Calculated properties

At the r2SCAN+rVV10 level, HfScSi (P6₃/mmc) (remark: doubtful: it includes the strain energy of another functional's geometry) shows an E_f of -0.5 eV atom⁻¹.